Computed values

According to rVV10, an isolated sheet of ordered GeS0.25Se0.5Te0.25 (Pm, No. 6) (thickness 1 layer) has a cleavage energy E_cl of 0.48 J m-2. At the r2SCAN+D3(BJ) level, a neutral Te-on-Sn antisite (next to 5 Se and 1 Te) in ordered SnSe1.5Te0.5 (Pm, No. 6) (24 atoms per supercell) shows an average outward movement of the atoms coordinating the defect site of 0.084 Å and a maximum atomic displacement in the host lattice of 0.176 Å. According to PET-MAD-S 1.6 (machine-learned potential), the (11-20) surface plane of TiWN2 (P3m1, No. 156) (4.6-Å-thick slab) has a surface formation energy of 1.58 J m-2. According to LDA, the (110) surface plane of VMn2Zn (P4/mmm, No. 123) (8.2-Å-thick slab) (remark: doubtful) has a work function Φ of 4.81 eV. At the PBEsol level, Sr2AlBiO6 (I4/m, No. 87) shows a theoretical VBM–CBM gap of 1.00 eV. According to v2-sregTM, a neutral H interstitial defect in YbCu4Cd (F-43m, No. 216) (24 atoms per supercell) (remark: doubtful) has a N(E) within ~0.4 eV of E_F of 0.439 states/eV per atom. According to MS-PBEl, an As atom occupying an Al lattice site in MnFe2Al (I4/mmm, No. 139) (1-in-8 replacement) (remark: doubtful: the moment doesn't fit the electron count, so bands are partly filled on this k-mesh) has a total magnetic moment per cell of 1.054 Bohr magnetons and a largest atomic spin magnetic moment of 2.603 Bohr magnetons. At the PBEsol level, RbMnCl2Br (I4/mcm, No. 140) shows a unit-cell parameter a of 6.939 Å and a c of 10.64 Å. According to r2SCAN, the (010) surface of Sc3Ir2Co (Cmmm) (13.4 Å film) has a surface formation energy of 2.02 J m-2. According to r2SCAN, TiVMo2N4 (P-6m2, No. 187) has an enthalpy of formation of -1.00 eV atom⁻¹. At the r2SCAN level, the (100) surface plane of SnPtO4 (Cmmm, No. 65) (9.8-Å-thick slab) shows a surface formation energy of 1.81 J m-2. According to r2SCAN+D3(BJ), a neutral missing As atom in ordered MoP1.5As0.5 (Cm, No. 8) (36-atom supercell, elemental reference states) (remark: doubtful: it includes the strain energy of another functional's geometry) has an E_f of 3.18 eV. At the LDA level, a Sb atom occupying a Si lattice site in A15 Nb3Si (Pm-3n, No. 223) (1-in-8 replacement) (remark: doubtful: it includes the strain energy of another functional's geometry) shows a substitution energy E_sub of 0.36 eV. At the optB88-vdW level, TaVMo6 (P4/mmm) shows a N(E) within ~0.4 eV of E_F of 0.556 states/eV per atom. At the SOGGA level, the (11-20) surface plane of CsScS2 (P6_3/mmc, No. 194) (3.8-Å-thick slab) shows a VBM depth below vacuum of 4.85 eV. According to r2SCAN, a Mg atom occupying an In lattice site in Sc3PtAu2In3 (P31m, No. 157) (1-in-9 replacement) has a unit-cell parameter a of 7.589 Å, a c of 3.605 Å, a mean dopant–neighbour distance over the 4 closest atoms of 2.731 Å and a volume change per atom of 0.013 %. At the PBEsol+SOC level, the (001) surface plane of PuPt (Cmcm, No. 63) (4.2-Å-thick slab) shows a work function Φ of 3.47 eV. According to LDA, the (110) surface plane of L21 TaNi2Al (8.4-Å-thick slab) has a N(E) within ~0.2 eV of E_F of 0.754 states/eV per atom. According to r2SCAN, the (100) surface of SrRu2GeAs (I4mm) (8.5 Å film) has a nearest-neighbor distance averaged over all atoms of 2.562 Å, a film thickness (nucleus to nucleus) of 6.615 Å and a minimum interatomic distance of 2.367 Å. According to HSE06, PrAl2Si2 (P-3m1, No. 164) has a N(E) within ~0.2 eV of E_F of 0.315 states/eV per atom, an electron spin polarization in an energy window around E_F of 12.78 % and a largest atomic spin magnetic moment of 2.005 Bohr magnetons. At the r2SCAN+D3(BJ) level, a sheet of AgSb2Te4 (R-3m) (2 layers) shows a work function Φ of 4.89 eV. At the mBEEF level, a neutral missing Cl atom in Y3O4Cl (Cmcm, No. 63) (32 atoms per supercell) shows a total magnetic moment per cell of 1.002 Bohr magnetons and a largest atomic spin magnetic moment of 0.043 Bohr magnetons. According to r2SCAN+D3(BJ)-ATM, a neutral Ga-on-Zr antisite (9-fold site) in Zr2Cu2Ga3 (P2_1/m, No. 11) (28-atom supercell, elemental reference states) has an E_f of 3.24 eV. According to r2SCAN+SOC, a Ta atom occupying a Nb lattice site (4-fold site) in SrNb5O8 (P4/m, No. 83) (1-in-10 replacement) has a substitution energy E_sub of -0.04 eV. At the PBEsol level, a Rh atom occupying a Si lattice site in zircon-type ZrSiO4 (Rh doping level: 12.5%) shows a total magnetic moment per cell of 1 Bohr magnetons and a largest atomic spin magnetic moment of 0.464 Bohr magnetons. According to PBEsol, an In atom occupying a Sn lattice site in Zr5ZnSn3 (P6_3/mcm, No. 193) (1-in-12 replacement) has a substitution energy E_sub of 0.92 eV. According to HSE06, a Ni atom occupying an Au lattice site in Ba2Au (I4_1/amd, No. 141) (1-in-8 replacement) has a substitution energy E_sub of 1.65 eV. At the LDA level, Cd substituting for Bi (site 2 of 2) in ScBi2InO6 (R3) (1 in 8) (remark: doubtful: it includes the strain energy of another functional's geometry) shows a substitution energy E_sub of 1.32 eV. At the MACE-MPA-0 (machine-learned potential) level, Se substituting for S in CsYbS2 (P63/mmc) (1 in 16) shows a substitution energy E_sub of -0.01 eV. According to PBEsol, a Hg atom occupying an In lattice site (site 2 of 2) in In4Al3Sb7 (Imm2, No. 44) (1-in-8 replacement) has a substitution energy E_sub of 0.67 eV. At the PBEsol level, a Ga atom occupying an Al lattice site (next to 6 Ni) in Pt2Ni2Cu2Al9 (P-3m1, No. 164) (1-in-27 replacement) shows a substitution energy E_sub of 0.35 eV. According to HSE06, a Hf atom occupying a Ta lattice site (6-fold site) in ZrTa2 (P6_3/mmc, No. 194) (1-in-24 replacement) has a N(E) within ~0.4 eV of E_F of 1.312 states/eV per atom.